First-principles data

Compound; Symmetry; Functional; Formation energy [eV per atom]
CaZr5C3; C2/m, no. 12; r2SCAN; -0.66